Simulation summary

When the reaction Hf(NMe2)4 → C8H23HfN4* + H* (by C-H scission; Hf(NMe2)4 = tetrakis(dimethylamido)hafnium) at a full inhibitor layer of butylamine (bound by BuNH2 → C4H10N* + ½ H2; 2.5 per nm²) on bare ruthenium(0001) (1.57 nm² cell) is calculated with r2SCAN+rVV10, the Bader charge of the reacting Ru atom at the transition state is 0.06 e, the Bader charge of the reacting C atom at the transition state is 0.18 e and the Bader charge of the reacting H atom at the transition state is -0.06 e.
When an Au-on-Zn substitution in ZnO (charge -1, Au relaxed off the site) is calculated with HSE06, the distance from Au to O (the 3rd to 4th nearest O among the neighbors of Au and of its starting site) is 2.61 Å and the stretching force constant between Au and O (the 3rd to 4th nearest O among the neighbors of Au and of its starting site) is 0.9 eV/Å².
When P21/c-phase Hf<sub>0.5</sub>Zr<sub>0.5</sub>O<sub>2</sub> doped with tin (6.25% of cations) and containing uncompensated oxygen vacancies (1.56% of oxygen sites) (stress-free, one quasi-random Hf15Zr15Sn2O63 cell) is calculated with HSE06 on r2SCAN+rVV10 geometries (remark: not checked against measurements), the energy relative to the polar Pca21 phase is -50.2 meV per formula unit.
When interstitial H near Si<sub>3</sub>N<sub>4</sub> on polar Al<sub>0.25</sub>Ga<sub>0.75</sub>N faces (1.7 Å into the amorphous Si3N4 from interface 1, the metal face, (0001), of Al0.25Ga0.75N against Si3N4, bonded to 1 N at charge +1, bonded to 1 Ga at charge -1) is calculated with HSE06 (remark: one site in one model; a metastable level; the H stays a proton, with its electrons on the stack's own atoms; this method missed its lab check), the transition level above valence band of Al0.25Ga0.75N (0/-1) is 2.72 eV, the transition level below conduction band of Al0.25Ga0.75N (0/-1) is 1.00 eV, the transition level above valence band of amorphous Si3N4 (0/-1) is 2.06 eV and the transition level below conduction band of amorphous Si3N4 (0/-1) is 2.39 eV.
When the first transition state in the aqueous cleavage of the Si-O bond of Si(OH)3-OGa(OH)2(H2O) (a cluster model of a silicate of Ga) by HF with H3O⁺ (3 further explicit waters, etchant at 1 mol/L, its parts already together, associative path; at this point: Si-F forms and H transfer) is calculated with B3LYP-D4/C-PCM, the Si-O distance (bond to the leaving group) is 1.623 Å, the magnitude of the imaginary frequency is 199 cm-1, the Si-F distance (forming bond) is 2.148 Å and the angle between the forming bond and the bond to the leaving group is 85 degrees.
When an ordered alloy with Pb substituting for 1 of 16 Ge atoms in Ge (#227) (neutral Ge15Pb cell of symmetry F-43m, in tension along [111], other stresses relaxed) is calculated with r²SCAN, the transverse strain (perpendicular to the load and to [1-10], at 1% tensile strain) is -0.2 %, the transverse strain (perpendicular to the load and to [1-10], at 2.5% tensile strain) is -0.4 %, the transverse strain (perpendicular to the load and to [1-10], at 5% tensile strain) is -0.7 %, the transverse strain (perpendicular to the load and to [1-10], at 7.5% tensile strain) is -0.9 %, the transverse strain (perpendicular to the load and to [1-10], at 10% tensile strain) is -1.1 % and the transverse strain (perpendicular to the load and to [1-10], at 12.5% tensile strain) is -1.3 %.
When gaseous MoCl4(OiPr) (name: tetrachloro(isopropoxo)molybdenum) is calculated with B2GP-PLYP-D3(BJ)//ωB97X-D3(BJ) (remark: not checked against measurements), the vertical ionization energy is 8.31 eV, the vertical electron affinity is 2.77 eV, the adiabatic electron affinity is 3.36 eV and the anion vertical detachment energy is 3.60 eV.
When an O atom (bonded to H and C, and to Ru of the surface) of intact adsorbed acetic acid on bare, unpassivated (110) RuAl (coverage 1.00 per nm²) is calculated with RPBE ΔSCF on r2SCAN+rVV10 geometries (remark: not checked against measurements), the core-level O 1s binding-energy shift (relative to O bonded to H and C in gaseous AcOH, after adding the adsorbate-free surface's work function) is -2.27 eV.
When the reaction butanal → C4H7O* + H* (as an enolate) on hydroxylated monoclinic ZrO<sub>2</sub>(-111) with 4.5 bridging OH nm⁻² (1.33 nm² cell, gas at 10 Pa) is calculated with transition-state theory on r2SCAN+rVV10 (remark: this method missed its lab check on sticking probabilities; a by-product's leaving isn't counted; includes a rearrangement of the surface; the product can fall back, so it assumes a further step that takes 1 s; with estimated vibrations), the log10 of the net rate per site in s⁻¹, ignoring competing reactions (150 °C) is -5.2, the log10 of the net rate per site in s⁻¹, ignoring competing reactions (250 °C) is -6.8, the log10 of the net rate per site in s⁻¹, ignoring competing reactions (350 °C) is -8.1 and the log10 of the net rate per site in s⁻¹, ignoring competing reactions (450 °C) is -9.0.
When Ag on Al's site in Al (Fm-3m) is calculated with RPBE (remark: the same calculation in PBEsol missed its lab check), the isotropic principal value of the elastic dipole (positive if it expands the crystal) is 0.7 eV.
When the gas-phase EI fragmentation pathway SiOFBr + e⁻ → SiFBr + O⁺ + 2e⁻ is calculated with PBE0-D3(BJ)//ωB97X-D3(BJ) (remark: not checked against measurements), the thermochemical threshold energy at 0 K is 19.10 eV.
We ran DD-RSH-CAM on interstitial Ru in tausonite (SrTiO<sub>3</sub>) (remark: a lower state may be missing; a further charge may be stable; this method missed its lab check) and found that its highest stable charge is 4 e and its lowest stable charge is 0.00 e.
When the Σ13 (31-40)[0001] symmetric tilt grain boundary in hcp Zr is calculated with PBEsol (remark: the same calculation in r2SCAN missed its lab check; may depend on the cell's size; the boundary is a wide layer), the grain boundary energy is 0.459 J/m².
When gaseous RuI2 (name: ruthenium diiodide) is calculated with ωB97M-V//ωB97X-D3(BJ), the change in the anion's energy on relaxing from the neutral's geometry is -0.09 eV.
When the gas-phase dissociative ionization e⁻ + BF3(OMe2) → BF3⁺ + Me2O + 2 e⁻ is calculated with ωB97M-V//ωB97X-D3(BJ) (remark: not checked against measurements; unsure, as CCSD(T) disagrees), the thermochemical threshold energy at 0 K is 15.82 eV.
When interstitial Co in zinc-blende GaAs (F-43m) is calculated with r²SCAN, the Bader charge of the Co atom (defect charge +1) is 0.43 e.
We ran HSE06 on r2SCAN geometries on an O atom (bonded to 3 In; 2.68 Å from the defect) at an O vacancy (charge +2; the missing O was bonded to 4 In; nearest metals In at 2.2 Å, In at 2.2 Å, In at 2.7 Å, In at 3.4 Å and In at 3.7 Å) in In-Ga-Zn oxide (amorphous, 4:1:1 metal atomic ratio) (remark: such values missed their lab check; a learned potential made the glass; includes a lasting rearrangement of the glass) and found that its quadrupole coupling C_Q of ¹⁷O is 5.09 MHz.
When RuSn2 (I4/mcm) (r2SCAN structure) is calculated with HSE06 + Boltzmann transport with a constant mean free path (remark: the same calculation in r2SCAN missed its lab check), the apparent carrier density from the size of the mean Hall coefficient at 295 K is 3.94 ×10²² cm⁻³ and the Hall mobility at 295 K per nm of mean free path is 1.43 cm²/(V s).
We ran PBEsol (partly with r2SCAN force constants) + T-matrix and Boltzmann transport on a Li-on-Si substitution in beta-Si<sub>3</sub>N<sub>4</sub> (#176) (charge -3, no free-carrier scattering, 1e20 defects/cm³) (remark: the same calculation in r2SCAN missed its lab check on dopants that give free carriers; the defect's scattering is probably a little low; this method makes the pure crystal's conductivity far too high) and found that its lattice thermal conductivity at 300 K (perpendicular to c) is 65.1 W/(m K) and its lattice thermal conductivity at 300 K (along c) is 121 W/(m K).
We ran PBEsol on HSE06 geometries on the model's 8 Si atoms bonded to two N and two O in the amorphous Si3N4 in a stack of SiO<sub>2</sub> over Si<sub>3</sub>N<sub>4</sub> (remark: atoms' shifts narrowly missed their lab check; one small model of the interface; the frozen core made Si's shifts 12% too large in test molecules) and found that its mean initial-state Si 2p binding-energy shift (relative to the mean line inside the amorphous Si3N4) is 0.28 eV, its lowest initial-state Si 2p binding-energy shift (relative to the mean line inside the amorphous Si3N4) is -0.05 eV and its highest initial-state Si 2p binding-energy shift (relative to the mean line inside the amorphous Si3N4) is 0.62 eV.
When an O vacancy in an orthorhombic-phase Hf<sub>0.5</sub>Zr<sub>0.5</sub>O<sub>2</sub> stack with TiN(111) top and bottom electrodes and an additional 5.6 O atoms/nm² (3.8 Å from the electrode's outer plane at interface 2, in the orthorhombic Hf0.5Zr0.5O2, at a site bonded to 1 Hf + 2 Zr, 6.3×10¹³ per cm²) is calculated with LAK (remark: one site in one model; not checked against measurements), the formation energy at the electrode's Fermi level (against O2 molecules) is 5.96 eV, the scavenging energy to move this site's O into the electrode (negative if favourable) (between the electrode's inner atoms) is 7.43 eV, the scavenging energy to move this site's O into the electrode (negative if favourable) (in a vacancy of N that the electrode already has) is 1.12 eV and the energy to move this site's O to the nearer interface (negative if favourable) is 2.23 eV.
When LaPdSn2 (Cmcm) (r2SCAN structure, axes a < c < b) is calculated with HSE06 + Boltzmann transport with a constant mean free path (remark: the same calculation in r2SCAN missed its lab check; so anisotropic that a polycrystal's value can lie far from the mean), the apparent carrier density from the size of the mean Hall coefficient at 295 K is 1.88 ×10²² cm⁻³ and the Hall mobility at 295 K per nm of mean free path is 1.73 cm²/(V s).
When an O atom (of a hydroxyl; neighbours In at 2.23 Å (which has 5 O), In at 2.28 Å (6 O), In at 2.52 Å (6 O); H at 0.974 Å; 0.97 Å from the defect) at interstitial H (charge +1; as a hydroxyl; nearest metals In at 2.4 Å, In at 2.6 Å, Ga at 2.9 Å, In at 3.0 Å and Ga at 3.1 Å) in amorphous form of InGaZnO<sub>4</sub> is calculated with HSE06 ΔSCF on r2SCAN geometries (remark: a learned potential made the glass; without the cell's charged background, about 0.2 eV higher per unit of positive charge), the core-level O 1s binding-energy shift (relative to its element's mean in the defect-free film) is 1.46 eV.
We ran TASK on r2SCAN geometries on SiGe (F-43m) with P replacing 1.56% of the Si atoms (3.7×10²⁰ cm⁻³) (ordered alloy, periodic array of neutral dopants, at the undoped r2SCAN lattice, no spin-orbit coupling) (remark: not checked against measurements) and found that its Fermi level above the conduction band edge (undoped host with as many electrons in rigid bands) is 0.148 eV and its density of states at the Fermi level (undoped host with as many electrons in rigid bands) is 3.6e+21 per eV per cm³.
When H<sub>3</sub>O⁺-assisted hydrolysis of Ga(OH)<sub>2</sub>(H<sub>2</sub>O)–PH<sub>2</sub> (a cluster mimicking GaP) at the Ga–P bond in water (6 further explicit waters, etchant at 1 mol/L, hydrolysis) is calculated with PBE0-D3(BJ)/SMD//B3LYP-D4 (remark: this method missed its lab check; includes the metal's uptake of water; the metal may hold too few waters), the Gibbs energy of the reactant complex relative to the separated reactants (25 °C) is -38.6 kJ/mol, the Gibbs energy of the first transition state relative to the separated reactants (2 H transfers, 25 °C) is 21.2 kJ/mol, the Gibbs energy of the intermediate relative to the separated reactants (with the bond whole and no new group other than water on the metal, 25 °C) is -11.5 kJ/mol and the Gibbs energy of the product complex relative to the separated reactants (25 °C) is -27.3 kJ/mol.
When a Re-on-Mo substitution in 2H-MoS<sub>2</sub> is calculated with HSE06, the zero phonon line (hole capture at charge 0) is 0.93 eV, the relaxation energy (hole capture at charge 0) is 0.20 eV, the mean phonon energy (hole capture at charge 0) is 25 meV, the lower bound on the Huang Rhys factor (hole capture at charge 0) is 8.0, the classical barrier to nonradiative capture (hole capture at charge 0) is 0.69 eV and the emission peak if radiative (hole capture at charge 0) is 0.73 eV.
When ZrO<sub>2</sub> (polar orthorhombic Pca2₁) doped with Er on 6.25% of the cation sublattice and charge-balanced by vacancies on 1.56% of O sites (stress-free, one quasi-random Zr30Er2O63 cell, single domain, axis 1 the long one and 3 along the polarization as counted from fluorite) is calculated with LDA (remark: not checked against measurements), the piezoelectric constant d33 is -3.4 pm/V, the piezoelectric constant d31 is 0.8 pm/V, the piezoelectric constant d32 is -3.4 pm/V, the piezoelectric constant d15 is -1.0 pm/V, the piezoelectric constant d24 is 9.6 pm/V and the piezoelectric constant d33,f of a clamped film (along c) is -4.32 pm/V.
We ran optB88-vdW on rev-vdW-DF2 geometries on an ordered monolayer of the carboxylic acid C11H5F17O2 (R-COOH → RCOO* + H*, R = 1H,1H,2H,2H-perfluorodecyl, H* on a surface anion) on clean (101) facet of anatase-phase TiO<sub>2</sub> (2.58 molecules per nm², 1 per cell) (remark: not checked against measurements) and found that its reaction energy per molecule (from the uncoated surface and the gas, negative if favourable) is -2.61 eV.
When Ta interstitial migration in monoclinic HfO<sub>2</sub> (path: the lowest for long-range travel along one line, charge +2) is calculated with r²SCAN (remark: not checked against measurements), the migration barrier is 2.75 eV.
When an ordered alloy with Be substituting for 1 of 16 Si atoms in Si (#227) (neutral Si15Be cell of symmetry F-43m, in shear on (111) along [11-2], other stresses relaxed) is calculated with HSE06 on r2SCAN geometries (remark: not checked against measurements; earlier instabilities weren't tested), the ideal shear strength (estimated at r2SCAN's peak strain) is 8.26 GPa.
We ran ωB97X-D3(BJ) on the reactant complex of the gas-phase insertion Al(CH3CH(CH3)O)(CH3)2 + SiCl2 → Al(CH3CH(CH3)O)(SiCl2CH3)(CH3) (singlet) and found that its Al-C distance (bond that the reaction breaks) is 2.32 Å, its Al-C Mayer bond order (bond that the reaction breaks) is 0.34, its Al-Si distance (bond that the reaction forms) is 3.00 Å, its Al-Si Mayer bond order (bond that the reaction forms) is 0.09, its Si-C distance (bond that the reaction forms) is 1.99 Å and its Si-C Mayer bond order (bond that the reaction forms) is 0.90.
We ran CCSD(T)//ωB97X-D3(BJ) on the gas-phase dissociative ionization e⁻ + SnMe2F → SnMeF + CH3⁺ + 2 e⁻ (remark: not checked against measurements) and found that its thermochemical threshold energy at 0 K is 11.08 eV.